At the DFT (PBEsol) level, SrIrIn$_2$ in Cmcm shows a density of 9.01 g/cm³, an energy above competing phases of -31 meV/atom and a states at Fermi level of 0.45 per eV per atom.